r2SCAN meta-GGA gives NiMoB (Pnma) an average volume per atom of 10.2 Å3/atom.

r2SCAN+rVV10 gives the ordered CuIn0.5Al0.5Se0.5S1.5(11-1) surface (P1) a surface formation energy of 0.68 J/m2.

r2SCAN meta-GGA gives Ru2Ca2O7 (Ima2) an enthalpy of formation of -1.98 eV/atom.

r2SCAN meta-GGA predicts that CdAg2O4 (I4_1/amd) has a crystal density of 6.47 g/cm^3, a formation energy with respect to competing phases of 117 meV atom⁻¹ and an E_coh of 2.95 eV/atom.

TASK gives ZnLiBS3 (Cc) a computed Eg,dir^TASK − Eg,fund^TASK of 0.03 eV.

HSE06, on the structure from r2SCAN, of the electrons alone, at long wavelengths gives NiTa2O6 (Pbcn) a RI of 2.203 and a birefringence Δn of 0.039.

GGA-PBEsol predicts that CaAlTiN3 (Cc) has a crystal density of 3.36 g/cm^3 and a formation energy with respect to competing phases of 51 meV atom⁻¹.

r2SCAN meta-GGA predicts that ordered BeGe0.5Si0.5N2 (Pc) has an enthalpy of formation of -1.08 eV/atom.

r2SCAN+rVV10 predicts that BeCd2HgTe4 (Pmm2) has an average volume per atom of 31.1 Å3/atom.

Boltzmann equation in r2SCAN gives GdVO4 (I41/amd) an off-diagonal fraction κOD/κL at 300 K (BTE, r2SCAN) of 4.35 % and a mean fractional phonon linewidth at T = 300 K from r²SCAN Boltzmann transport calculations of 1.96 %.

r2SCAN meta-GGA predicts that the (01-12) surface of Pd3GeO8 (R-3m) (remark: may be polar) has a surface formation energy of 1.34 J/m2.

r2SCAN meta-GGA predicts that NaCl-type GeAs has a crystal density of 6.31 g/cm^3, a formation energy with respect to competing phases of 215 meV atom⁻¹, an E_coh of 3.22 eV/atom and a N(EF) of 0.30 per eV per atom. Experiment gives GeAs (tetragonal high-pressure phase (distorted NaCl), quenched, I4mm) a density of 6.1 g/cm³ (X-ray density).

r2SCAN meta-GGA gives MgZn2-type Mg2Dy (remark: 4f moments left out) a magnetic moment per atom of 0.00 μ_B/atom.

r2SCAN meta-GGA gives Zr2CN (P6_3/mmc) an enthalpy of formation of -1.35 eV/atom.

HSE06, on the structure from r2SCAN+rVV10 predicts that ErLi2RbBr4Cl2 (C2) has an electronic contribution to the relative permittivity at the HSE06 level of 2.64.

r2SCAN meta-GGA gives Al3Mo (Immm) a maximum local magnetic moment of 0.52 μB, a μ0M of 0.00 T, an absolute DOS spin polarization at EF of 0.00 % and a magnetic energy difference ΔE = E_other − EFM (lowest-energy other order) of -13 meV per magnetic atom.

HSE06 hybrid DFT predicts that PtSe (P4_2/m) has a computed direct band gap of 1.19 eV, a crystal density of 11.57 g/cm^3 and a formation energy with respect to competing phases of 17 meV atom⁻¹.

r2SCAN meta-GGA gives SnTi2O6 (P-31m) a lattice thermal conductivity along the a axis at 300 K from the Boltzmann transport equation with r2SCAN of 7.98 W m⁻¹ K⁻¹, a r2SCAN lattice thermal conductivity κL in the b direction at 300 K from the phonon Boltzmann equation of 7.98 W m⁻¹ K⁻¹, a phonon thermal conductivity along the c axis at 300 K from r2SCAN Boltzmann transport calculations of 7.73 W m⁻¹ K⁻¹, a r2SCAN BTE mean free path Λ50 at 50% thermal conductivity accumulation at 300 K of 85.8 nm, a mean κ_lat at 300 K with no phonon–isotope scattering (r2SCAN phonon BTE) of 7.95 W m⁻¹ K⁻¹ and a four-phonon (4ph) share of scattering among the phonons responsible for heat transport at 300 K from the Peierls–Boltzmann equation in r2SCAN of 13.7 %.

r2SCAN+rVV10 gives Cs3As9P2 (Pbcn) a magnetic moment per atom of 0.00 μ_B/atom.

r2SCAN meta-GGA gives CuBiTeSe (R3m) a computed direct band gap of 0.27 eV.

HSE06 hybrid DFT gives SrTi2O5 (Cmmm) a computed direct band gap of 3.28 eV and a computed SOC-corrected band gap of 2.91 eV.

G0W0@r2SCAN predicts that Cd2HfCN4 (P-3m1) has an electron energy at the onset of rapid impact ionization from G0W0 of 6 eV, a computed G₀W₀ QP energy gap taken as input to the ionization rates of 1.36 eV, an onset energy of fast impact ionization for holes (G0W0) of 7.1 eV and a hot-electron lifetime 15 eV above the conduction band edge (G0W0) of 0.80 fs.

r2SCAN meta-GGA predicts that Bi3LuO6 (P2_1/c) has an enthalpy of formation of -1.87 eV/atom.

r2SCAN meta-GGA predicts that CrNa2O2 (P-3m1) has an enthalpy of formation of -1.75 eV/atom.

r2SCAN0, of the electrons alone, at long wavelengths gives LuYB2O6 (P-1) a RI of 1.725 and a birefringence Δn of 0.070.

strained cells' levels (r2SCAN, without spin-orbit coupling) gives Sn5BaS6 (Pmn2_1) (temperature: 600, bands: hse06, carriers: holes, doping: 19) a valence-band deformation potential of 1.7 eV.

HSE06 hybrid DFT predicts that Li3CdZn2In3As3P3 (Pmm2) (carriers: both) has a Nv*K* for holes (HSE06) of 2.0, an assured valence-band Fermi surface complexity factor Nv*K* from HSE06 of 2.0, a smallest HSE06 direct gap between the top two valence bands near the band edge of 0.17 eV and an averaged effective mass of the heavier carrier type with the HSE06 hybrid functional of 0.25 m0.

linear response in r2SCAN gives Al4Mg (P-3m1) (spin-orbit: if heavy) an electron-phonon coupling parameter λel-ph of 0.44.

r2SCAN, harmonic predicts that BiMgSrH (P4/nmm) (element: H) has a minimum optical phonon frequency at q = 0 (r2SCAN, imaginary given as negative) of 67 1/cm, a highest zone-centre mode frequency from r²SCAN, neglecting LO–TO splitting of 786 1/cm, a lowest r2SCAN vibrational frequency among modes that double the unit cell (negative for an imaginary mode) of 34 1/cm, a wavenumber of the largest imaginary mode at the r²SCAN level (written as negative, 0 if absent) of 0 1/cm, a highest r2SCAN phonon frequency of 883 1/cm and an average phonon frequency ⟨ω⟩ calculated with r2SCAN of 286 1/cm.

r2SCAN, from the optical spectrum gives Al3PdO6H2 (P-3m1) an intraband plasma frequency of 2.53 eV.

HSE06 hybrid DFT predicts that ordered MgGa0.5Al1.5C2 (P-3m1) has a high-frequency dielectric constant of 7.44, a min ω_opt(Γ) of 153 1/cm and a highest Γ-point phonon frequency including LO–TO splitting of 829 1/cm.

r2SCAN+rVV10 gives InSb2Se4Cl (C2/m) (remark: without LO-TO splitting) a highest Γ-point phonon frequency of 201 1/cm.